When YMn₂GeC (100) [Cmcm] (slab thickness = 7.4 Å) is calculated with DFT-r2SCAN, the magnetic moment per atom is 0.9 Bohr magnetons per atom.
We ran DFT-PBEsol on a (110) film of CoNiAl2 (about 10 Å thick, with Mn for the outermost Al) and found that its magnetic moment per atom is 0.9 Bohr magnetons per atom.
When a (10-10) film of Pd (about 14 Å thick, with Rh for the outermost Pd) is calculated with DFT-r2SCAN (remark: doubtful), the magnetic moment per atom is 0.0 Bohr magnetons per atom.
We ran PBE+D3(BJ) on a nanosheet of MnBiSbTe₄ [R3m] (number of layers: 2) and found that its magnetic moment per atom is 0.7 Bohr magnetons per atom.
We ran AM05 on Al₂Co [P3̄m1] and found that its magnetic moment per atom is 0.1 Bohr magnetons per atom.
We ran DFT-PBEsol on MnFe₂Co (110) [P4mm] (slab thickness = 7.9 Å) and found that its magnetic moment per atom is 2.1 Bohr magnetons per atom.
We ran r2SCAN0 on Co₃Cl₅Br [Cm] and found that its magnetic moment per atom is 1.0 Bohr magnetons per atom.
We ran DFT-r2SCAN on WCo (112̄0) [P6̄m2] (slab thickness = 8.1 Å) and found that its magnetic moment per atom is 0.6 Bohr magnetons per atom.
We ran DFT-r2SCAN on RuCoSi₂ [P2₁] and found that its magnetic moment per atom is 0.2 Bohr magnetons per atom.
Experimentally, CoFe (Pm-3m) has a saturation moment per atom of 2.4 μB (nearly complete atomic order). When α′-CoFe is calculated with DFT-r2SCAN, the magnetic moment per atom is 2.4 Bohr magnetons per atom.
When beta-manganese dioxide (100) [P4₂/mnm] (slab thickness = 8.9 Å) is calculated with DFT-PBEsol (remark: not the ground state), the magnetic moment per atom is 1.0 Bohr magnetons per atom.
We ran DFT-PBEsol on a film, in (110) orientation, of Au₅Ag (t_film ≈ 8 Å, surface ∥ parent {210}_cubic, outermost Au → Ni) and found that its magnetic moment per atom is 0.1 Bohr magnetons per atom.
When RuCo₂ (0001) [P3̄m1] (slab thickness = 18.3 Å) is calculated with DFT-PBE (remark: not the ground state), the magnetic moment per atom is 1.0 Bohr magnetons per atom.
When B2 NiMn (110) [Pm3̄m] (slab thickness = 8.3 Å) is calculated with DFT-PBE, the magnetic moment per atom is 2.2 Bohr magnetons per atom.
When the (101) surface of CsFe2As2 [I4/mmm] (7.2 Å film) is calculated with DFT-PBEsol, the magnetic moment per atom is 0.6 Bohr magnetons per atom.
When a film, in (111) orientation, of copper (≈8 Å thick, Cu → Fe substitution at the outermost Cu sites) is calculated with DFT-PBEsol, the magnetic moment per atom is 1.3 Bohr magnetons per atom.